vdW-DF3-opt2 gives the (100) surface of IrPt in P4/nmm (9.6 Å film) a work function of 5.4 eV.

TASK predicts that the (100) surface of PuPd2Si2 in I4/mmm (8.1 Å film) (remark: not the ground state) has a work function of 3.7 eV.